First-principles data

Task: estimate the r²SCAN+rVV10 result for the band of the skeletal bend at CH bonded to two C and Hf (mixed with the bend of CH bonded to two C and Hf; skeletal bend at Hf bonded to six C and two O; the highest in wavenumber of 3 such; one mode per cell) at the reacting site after the step O-H* + Hf(MeCp)2Me(OMe) → O-Hf(MeCp)Me(OMe)* + MeCpH on α-cristobalite SiO2(101) with 4.9 single silanols per nm² (1.6 nm² cell) (remark: the product may have lower forms).
Answer: share of the named motion in the band 48 %